Computed values

Task: estimate the LDA result for antiperovskite AlSc3C.
Answer: volume 17.4 Å³ per atom

Q: What does PET-MAD-S 1.6 (machine-learned potential) give for Zr2Si [I4/mcm] (+4.5% biaxial strain in the (001) plane)?
A: The energy relative to the unstrained cell is 56.85 meV/atom and the mean in-plane stress, positive in tension is 10.16 GPa.

Q: What does PBEsol give for ordered WGe0.25Si1.75 [#38] (pressurized to 2 GPa)?
A: The density of states within about 0.4 eV of the Fermi level is 0.136 states/eV per atom.

Task: estimate the PBE result for PbTiO2Te [P4/mmm].
Answer: energy of formation -1.28 eV per atom

Task: estimate the PBE+D3(BJ) result for antimony trisulfide [#166].
Answer: lowest optical phonon at the zone centre (negative if imaginary) 56.33 cm⁻¹

Q: What does vdW-DF2 give for HgMg3STe3 [#25]?
A: The calculated smallest direct gap is 1.294 eV.

Q: What does r2SCAN give for AlScLa2O6 [#123] (pressurized to 5 GPa)?
A: The volume is 11.8 Å³ per atom.

Task: estimate the PBEsol result for zirconium cobalt hydride [#63].
Answer: density of states within about 0.2 eV of the Fermi level 0.492 states/eV per atom